Simulation summary

- NiSi (nickel monosilicide) in Pmmn, applied [010]–[100] shear of +1.8%: DFT-r2SCAN average nearest-neighbor distance 2.333 Å, min. Si–1NN distance 2.333 Å, distance from silicon to the furthest atom in its first coordination sphere 2.391 Å